Calculated properties

fluorinated α-Al2O3(0001), with 10.2 F per nm², reaction Al* + 3 F* + 3 Sn(acac)2(g) → Al vacancy + Al(acac)3(g) + 3 SnF(acac)(g) at a top Al atom (originally bonded to 3 F and 3 O), in a rebuilt form of the surface, 1.37 nm² cell by RPBE//r2SCAN+rVV10 (remark: r2SCAN+rVV10 missed its lab check on which materials etch; the starting site has a lower form; the surface has many rebuilt forms, and lower ones may exist) → ΔE_rxn per atom removed (overall reaction) 0.94 eV
amorphous HfF4, reaction Hf* + 4 F* + 2 Hhfac(g) → Hf vacancy + HfF2(hfac)2(g) + 2 HF(g) at a top Hf atom (originally bonded to 6 F), 1.39 nm² cell by RPBE//r2SCAN+rVV10 (remark: r2SCAN+rVV10 missed its lab check on which materials etch; one site of one small amorphous model) → ΔE_rxn per atom removed (overall reaction) 1.04 eV
bulk AlF3 (R-3c), etch reaction AlF3(s) + 3 CH3SH(g) → Al(SCH3)3(g) + 3 HF(g) by RPBE//r2SCAN+rVV10 (remark: only r2SCAN+rVV10 has a lab check's verdict) → ΔE_rxn per atom removed (overall reaction) 4.04 eV
amorphous HfO2 (6.7 F nm⁻²), reaction Hf* + 4 F* + Hacac(g) → Hf vacancy + HfF3(acac)(g) + HF(g) at a top Hf atom (originally bonded to 5 F and 1 O), 1.19 nm² cell by r2SCAN+rVV10 (remark: this method missed its lab check on which materials etch; one patch of a glass that a learned potential made; the surface is metastable, as it has a lower form) → ΔE_rxn per atom removed (overall reaction) 4.01 eV
β-ZrF4(100) with one added ZrF4 unit, reaction Zr* + 4 F* + 3 CH4(g) → ZrF(CH3)3(g) + 3 HF(g) at the added Zr atom (originally bonded to 6 F), 1.54 nm² cell by RPBE//r2SCAN+rVV10 (remark: r2SCAN+rVV10 missed its lab check on which materials etch) → ΔE_rxn per atom removed (overall reaction) 7.05 eV